Calculated properties

MgRh2Se4 (100) (Fd-3m) was studied in r2SCAN+rVV10, where its surface energy γ equals 0.93 J/m^2.